formula & symmetry & case & functional & ionisation energy [eV] \\
\hline
GaAlSe3 & Cmc21, orthorhombic & sheet, 1 ML & r2SCAN+D3(BJ) & 6.43 \\